Calculated properties

formula & symmetry & system & theory & remark & result & observed \\
\hline
orthorhombic Ir₃P₃Pt₅(001) slab & Pmmm & - & r2SCAN & - & work function 5.59 eV & - \\
hexagonal CsGaSb₄Ti₃(0001) slab & P6/mmm & another cut & r2SCAN+rVV10 & - & surface energy 0.40 J/m2 & - \\
rhombohedral AlO₃Pm & R3̄c & - & r2SCAN & 4f moments left out & net magnetic moment 0.00 μB/atom & - \\
orthorhombic CaNb₂O₄ & Cmm2 & - & r2SCAN & - & bulk modulus 167 GPa & - \\
hexagonal Ga₃O₄ & P6₃mc & - & HSE06 & - & calculated least direct gap 2.80 eV; calculated band gap with spin-orbit coupling 2.59 eV & - \\
orthorhombic AsMgPd₂ & Pnma & - & r2SCAN & - & density 7.78 g/cm³; energy above competing phases 15 meV/atom; cohesive energy 3.77 eV/atom; states at Fermi level 0.27 per eV per atom & - \\
Nd7Pt3 & P63mc & - & r2SCAN & - & formation energy -0.81 eV/atom & - \\
hexagonal Pb₂Rh₃Sn & P6/mmm & - & r2SCAN+rVV10 & - & net magnetic moment 0.00 μB/atom & - \\
Hf4ZnN2 & Cmcm & (130) surface & r2SCAN & - & adsorption energy of whole H2O in r2SCAN -0.99 eV & - \\
orthorhombic Cs₃S₄Sb(021) slab & Pnma & - & r2SCAN+rVV10 & - & surface energy 0.30 J/m2 & - \\
Y2C electride & R-3m & - & r2SCAN+rVV10 & - & net magnetic moment 0.10 μB/atom & - \\
tetragonal AlAs₂Tl(102) slab & I4̄2d & - & r2SCAN & - & surface energy 0.59 J/m2 & - \\
hexagonal C₂₇Ca₂₆Se₉Zr & P6̄m2 & - & B3LYP & - & net magnetic moment 0.00 μB/atom & - \\
tetragonal Al₂MgO₄(110) slab & I4₁/amd & - & r2SCAN & may be polar & surface energy 1.64 J/m2 & Al2MgO4 (spinel, Fd-3m): mean surface energy 1.8 J/m² (surface enthalpy, derived indirectly, oxide melt solution calorimetry) \\
Tm2SnS4 & Fd-3m & - & r2SCAN+rVV10 & 4f moments left out & net magnetic moment 0.00 μB/atom & - \\
orthorhombic BeTa(021) slab & Cmcm & - & r2SCAN & - & work function 5.02 eV & - \\
YBiS3 & Pnma & - & r2SCAN+rVV10 & - & bulk modulus 61 GPa & - \\
monoclinic Bi₂Li₈O₁₂PbZn & P2 & - & r2SCAN & - & bulk modulus 96 GPa & - \\
BiSc3(BO3)4 & R-3 & - & r2SCAN & - & formation energy -2.95 eV/atom & - \\
orthorhombic ordered InSb₀.₇₅P₀.₂₅ & Pmm2 & - & r2SCAN+rVV10 & - & shear modulus 24 GPa; Young's modulus 63 GPa & - \\
monoclinic BiO₄Sc & P2/c & - & HSE06 & - & calculated least direct gap 2.65 eV & - \\
Sr3Y8CuF32 & P1 & - & r2SCAN0 & the magnetic order is undecided & largest atomic moment 0.86 μB; magnetisation 0.02 T & - \\
NiSnF8 & P-1 & - & r2SCAN+rVV10 & - & formation energy -2.11 eV/atom & - \\
cubic AlMg₂₆SbSe₂₆ & F4̄3m & - & HSEsol & - & net magnetic moment 0.00 μB/atom & - \\
SrYSc4Ga2Si2S2 & Pmmn & - & r2SCAN & - & net magnetic moment 0.00 μB/atom & - \\
hexagonal C₈CsP₄S₈Ta₁₆ & P6̄m2 & - & r2SCAN & - & shear modulus 33 GPa; Young's modulus 84 GPa & - \\
trigonal Au₂B₄NbTi₂ & P3̄m1 & - & r2SCAN & - & volume 11.8 Å³/atom & - \\
tetragonal BiThZr(112) slab & I4/mmm & - & r2SCAN+rVV10 & - & work function 3.60 eV & - \\
rhombohedral B₆Ba₂CaO₁₂ & R3̄ & - & r2SCAN & - & density 3.63 g/cm³; energy above competing phases -10 meV/atom; cohesive energy 6.60 eV/atom & - \\
monoclinic La₅Ni₂Si₃ & Pm & - & r2SCAN & - & volume 24.7 Å³/atom & - \\
monoclinic Ba₃Ca₃Li₈N₁₂Si₄ & P2 & - & r2SCAN+rVV10 & - & formation energy -1.10 eV/atom & - \\
hexagonal HfRe₄Y(112̄0) slab & P6₃mc & - & r2SCAN & - & work function 4.06 eV & - \\